* Ba₃As₂Bi (P-62m): DFT (PBEsol) incompressibility 34 GPa
* TaFe₂ (Fd-3m): HSE06 hybrid DFT incompressibility 168 GPa
* rock salt mercury sulfide (Fm-3m): HSE06 hybrid DFT incompressibility 79 GPa; vs observed: HgS (cinnabar): bulk modulus 19.4 GPa (isothermal, powder XRD)
* InTi₄NiSe₈ (F-43m): PET-OMat-S (machine-learned potential) incompressibility 74 GPa
* HgCd₂S₂Se (P3m1): DFT-LDA incompressibility 62 GPa
* CaRuIn (Pnma): MACE-MPA-0 (machine-learned potential) incompressibility 67 GPa
* Sc2RuPd (Fm-3m): vdW-DF-C09 incompressibility 145 GPa
* BaVNiP₂ (I-4m2): MACE-MPA-0 (machine-learned potential) incompressibility 76 GPa
* Ag₃TlGa₂Te₆ (I-4): PET-OMAD-S (machine-learned potential) incompressibility 45 GPa
* Au7Co (Fm-3m): DFT (PBEsol) (remark: not the ground state) incompressibility 168 GPa
* LaMn3O4 (Pm-3n): DFT (PBEsol) incompressibility 116 GPa
* Mg₃RuPd₂InGe₂ (Amm2): PET-MAD-S 1.6 (machine-learned potential) incompressibility 94 GPa
* Lu₃In₅ (Cmmm), at the lattice parameters of Sc₃In₅: DFT (PBEsol) incompressibility 90 GPa
* LiMgPtBi (F-43m), at the lattice parameters of LiMgPtSb: r2SCAN meta-GGA incompressibility 116 GPa
* USn3 (Pm-3m): DFT (PBEsol) (remark: not the ground state) incompressibility 82 GPa
* Ta₂Nb₃ (I4/mmm), at the lattice parameters of Ta₂Mo₃: r2SCAN meta-GGA incompressibility 256 GPa
* CoRuAs (F-43m): r2SCAN meta-GGA (remark: doubtful) incompressibility 198 GPa
* InAl₃P₃As (P3m1): MACE-MPA-0 (machine-learned potential) incompressibility 82 GPa
* MgAg₂SiS₂TeSe (Cc): PET-OMat-S (machine-learned potential) incompressibility 18 GPa
* CaTa₇O₉ (P4/mmm): HSE06 hybrid DFT incompressibility 241 GPa
* TiV₂SnS₈ (P2/m): r2SCAN+D3(BJ) incompressibility 40 GPa
* Cu₃IrAl₈ (Pm-3m): r2SCAN meta-GGA incompressibility 113 GPa
* Cu₃PSSe₃ (Cm): DFT (PBEsol) incompressibility 80 GPa
* In₈P₇As (Fmm2): GFN1-xTB (tight binding) incompressibility 66 GPa